First-principles data

1. the second transition state in the aqueous cleavage of the Hf-N bond of HfF3-NH2 (a cluster model of the oxidised surface of a nitride of Hf) by HF with H3O⁺, 3 further explicit waters, etchant at 1 mol/L, its parts already together, a path on which the metal first binds the new group; at this point: Hf-N breaks and 2 H transfers: ωB97M-V/SMD//B3LYP-D4 Hf-N WBO (bond to leaving group) 0.12, IAO atomic charge at the Hf centre 1.90 e, IAO atomic charge on the departing N atom -0.84 e